Calculated properties

crystal  symmetry  case  method  remark  ω$_{max}$(Γ) [cm^-1]  experiment
Br3 Te1  Cm  -  HSE06+D3  without LO-TO splitting  238  -
RbScO2  P63/mmc  +2% uniaxial strain along [1-100]  HSE06 hybrid DFT  without LO-TO splitting  603  -
Mg1 Ni2 Ti1  Fm$\bar{3}$m  -  HSE06 hybrid DFT  without LO-TO splitting  333  -
Al1 Ba1 Ga2 Zn1  I$\bar{4}$m2  uniaxial strain ∥ [001]: +1%  r2SCAN meta-GGA  without LO-TO splitting  254  -
Cd1 Pb3 S2 Se2  R3m  -  DFT (PBEsol)  without LO-TO splitting  228  -
Ag4 Au1 Rh1  Pmmm  -  SevenNet-0 (machine-learned potential)  without LO-TO splitting  172  -
Hf1 O4 Zn2  C2/m  -  MACE-MPA-0+D3(BJ) (machine-learned potential)  without LO-TO splitting  711  -
TaNbAl6  P4/mmm  -  r2SCAN meta-GGA  without LO-TO splitting  350  -
argutite (germanium(IV) oxide)  -  uniaxial strain ∥ [110]: +1%  DFT (PBEsol)  without LO-TO splitting  808  unstrained GeO2 (rutile, P42/mnm): highest zone-centre phonon 870 cm⁻¹ (B2g Raman)
ordered PbHf$_{0.5}$Ti$_{0.5}$O$_3$  R3  -  r2SCAN meta-GGA  without LO-TO splitting  682  -
ordered ZnS$_{0.8}$Te$_{0.2}$  R3m  under an applied pressure of 4.5 GPa  r2SCAN meta-GGA  without LO-TO splitting  364  -
Ag1 Ba1 Mg2 Zn1  I4mm  -  SevenNet-l3i5 (machine-learned potential)  without LO-TO splitting  186  -
Nb1 Ru5  Cmmm  -  DFT (PBEsol)  without LO-TO splitting  237  -
LiZn2ScSe4  I-42m  -  HISS  without LO-TO splitting  354  -
CuBiZrS4  Imma  -  PET-OMat-S (machine-learned potential)  without LO-TO splitting  323  -
Cu1 Eu2 P2 Pd1  P$\bar{6}$m2  fixed Ca$_2$PdCuP$_2$ cell  DFT (PBEsol)  without LO-TO splitting  368  -
CsCl-type FeV  -  biaxially strained by -2% in the (001) plane  DFT-LDA  without LO-TO splitting  201  -
Hf1 N2 O1 Ti1  I4mm  biaxially strained by +1.6% in the (110) plane  r2SCAN meta-GGA  without LO-TO splitting  766  -
Br1 Cd2 Cl1 F4 Na2  I4mm  -  r²SCAN+D4  without LO-TO splitting  466  -
Au6 Hg2 Pt3 Zn1  Cmm2  -  r2SCAN meta-GGA  without LO-TO splitting  164  -
RuRh2In  Fm-3m  -  MACE-MPA-0 (machine-learned potential)  without LO-TO splitting  172  -
Ga2 W1  R$\bar{3}$m  -  HSE06 hybrid DFT  without LO-TO splitting  335  -
Al2 Co1 Cu1 Ni1  P3m1  -  DFT (PBEsol)  without LO-TO splitting  407  -
Se1 V2  P4/nmm  -  r²SCAN+D3(BJ)  without LO-TO splitting  334  -